DFT results

According to DFT-PBEsol, Y4BiAsO4 [C2/m] (-3% axial strain in the [010] direction) has a lattice constant a of 13.55 Å, a lattice constant b of 3.695 Å, a lattice constant c of 7.672 Å, a density of 6.321 g/cm³, a mean distance to the nearest neighbour of 2.424 Å and a shortest distance from As to its first shell of neighbours of 3.350 Å.

According to PET-OMat-S (machine-learned potential), B3AlN2P2 [P3m1] has a lowest optical phonon at the zone centre (negative if imaginary) of 115.7 cm⁻¹.

At the DFT-PBEsol level, Cu2ScAlO4 [C2/m] (on the lattice of Cu2InAlO4) (remark: doubtful) shows a hole mass (harmonic mean over directions) of 1.482 m_e.

At the DFT-r2SCAN level, InGa3As3Sb [Cm] (+3% uniaxial strain along [001]) shows an energy relative to the unstrained cell of 6.612 meV/atom and a uniaxial stress, positive in tension of 2.813 GPa.

According to SevenNet-l3i5 (machine-learned potential), ThFeSe3 [Cmcm] (remark: without LO-TO splitting) has a highest zone-center phonon of 217 cm⁻¹.

According to DFT-PBEsol, RhCo [P-6m2] (biaxially strained by -1.2% in the (10-10) plane) has a magnetic moment of 1.14 μB per atom.

At the DFT-PBEsol level, ordered Al0.5In0.5N [P4/mmm] shows a volume of 10.9 Å³ per atom.

According to revPBE, orthorhombic CaTiO3 [Pnma] (biaxially strained by +1% in the (001) plane) has a calculated smallest direct gap of 2.358 eV. In experiments on unstrained CaTiO3 (orthorhombic perovskite, Pnma), the smallest direct gap is 3.5 eV (Gamma-Gamma, approximate).